Simulation summary

Within PBEsol, LaAl2As2 [P-3m1, #164] is found to have a mean atomic volume of 22 Å³/atom.

MgGeAs2 [I-42d] was studied in PET-OMAD-S (machine-learned potential), where its mean atomic volume equals 25 Å³/atom.